formula, space group, method, result
K2CeSbSe4, "P2/m, no. 10", r2SCAN+rVV10, mean Bader basin volume V_Bader of K 21.6 Å3; mean Bader basin volume V_Bader of Ce 21.4 Å3; mean Bader basin volume V_Bader of Sb 22.9 Å3; mean Bader basin volume V_Bader of Se 38.1 Å3
C9H10ClN3O5Ru, "P-1, no. 2", r2SCAN+rVV10, mean Bader basin volume V_Bader of Ru 13.1 Å3; mean Bader basin volume V_Bader of C 8.9 Å3; mean Bader basin volume V_Bader of O 17.0 Å3; mean Bader basin volume V_Bader of N 12.1 Å3; mean Bader basin volume V_Bader of H 5.6 Å3; mean Bader basin volume V_Bader of Cl 31.6 Å3
Sc-Ag-Zn compound Sc3AgZn2, "P4/mmm, no. 123", r²SCAN, mean Bader basin volume V_Bader of Sc 12.3 Å3; mean Bader basin volume V_Bader of Ag 27.5 Å3; mean Bader basin volume V_Bader of Zn 24.7 Å3
Na2AgPuBr6, P21/c, r2SCAN+U, mean Bader basin volume V_Bader of Na 10.7 Å3; mean Bader basin volume V_Bader of Ag 20.6 Å3; mean Bader basin volume V_Bader of Pu 21.4 Å3; mean Bader basin volume V_Bader of Br 39.2 Å3
LaMgSiH, "P4/nmm, no. 129", r²SCAN, mean Bader basin volume V_Bader of La 22.1 Å3; mean Bader basin volume V_Bader of Mg 6.7 Å3; mean Bader basin volume V_Bader of Si 37.9 Å3; mean Bader basin volume V_Bader of H 8.2 Å3
Ta-Rh-Sn compound TaRh9Sn2, "P4/mmm, no. 123", r²SCAN, mean Bader basin volume V_Bader of Ta 11.9 Å3; mean Bader basin volume V_Bader of Rh 15.4 Å3; mean Bader basin volume V_Bader of Sn 14.2 Å3
Zr-W-Mo compound ZrWMo14, "Cmmm, no. 65", r²SCAN, mean Bader basin volume V_Bader of Zr 12.7 Å3; mean Bader basin volume V_Bader of W 17.8 Å3; mean Bader basin volume V_Bader of Mo 16.0 Å3
C11H8N2, "Fdd2, no. 43", r2SCAN+rVV10, mean Bader basin volume V_Bader of C 10.7 Å3; mean Bader basin volume V_Bader of H 6.3 Å3; mean Bader basin volume V_Bader of N 17.2 Å3
Tl3PaI2Cl6, "C2/m, no. 12", r2SCAN+rVV10, mean Bader basin volume V_Bader of Tl 34.3 Å3; mean Bader basin volume V_Bader of Pa 17.7 Å3; mean Bader basin volume V_Bader of I 53.8 Å3; mean Bader basin volume V_Bader of Cl 31.8 Å3
lanthanum chromium nitride (La2CrN4), "Pnma, no. 62", r²SCAN, mean Bader basin volume V_Bader of La 18.8 Å3; mean Bader basin volume V_Bader of Cr 7.3 Å3; mean Bader basin volume V_Bader of N 14.3 Å3
yttrium tin sulfide (Y6SnS5), "C2/m, no. 12", r²SCAN, mean Bader basin volume V_Bader of Y 15.7 Å3; mean Bader basin volume V_Bader of Sn 37.6 Å3; mean Bader basin volume V_Bader of S 28.0 Å3
Er-Ni-Sn compound Er2Ni2Sn, "P4/mbm, no. 127", r²SCAN, mean Bader basin volume V_Bader of Er 15.6 Å3; mean Bader basin volume V_Bader of Ni 18.2 Å3; mean Bader basin volume V_Bader of Sn 27.2 Å3